1. Fe–Lu pair (neutral atoms, isolated), state: lowest found, energy reference: free atoms: scalar-relativistic PBE0 (remark: not checked against measurements) pair potential V(r) at r = 0.7 Å 651.4 eV, pair potential V(r) at r = 0.8 Å 358.8 eV, pair potential V(r) at r = 0.9 Å 202.9 eV, pair potential V(r) at r = 1 Å 117.8 eV, pair potential V(r) at r = 1.1 Å 69.26 eV, pair potential V(r) at r = 1.2 Å 40.57 eV
2. Cu–Pd pair (neutral atoms, isolated), state: lowest found, energy reference: free atoms: scalar-relativistic MP2 (remark: not checked against measurements) pair potential V(r) at r = 1.6 Å 7.696 eV, pair potential V(r) at r = 2 Å -0.433 eV, pair potential V(r) at r = 2.2 Å -0.666 eV